Simulation summary

LDA gives a S dopant on an O site in η-Cu3Ti3O (substituted fraction x = 1/4) (remark: doubtful: it includes the strain energy of another functional's geometry) a ΔE_sub of 3.80 eV.

PBEsol gives a Li dopant on a Cu site in Cu4PdSb (F-43m, #216) (substituted fraction x = 1/16) a ΔE_sub of -0.44 eV.

N12 predicts that a Te dopant on a Sb site in MgNaSb (P4/nmm, #129) (substituted fraction x = 1/16) has a ΔE_sub of -0.30 eV.

HSE06 predicts that Fe substituting for Mn in V2MoMn (P4/mmm) (1 in 8) has a ΔE_sub of -0.54 eV.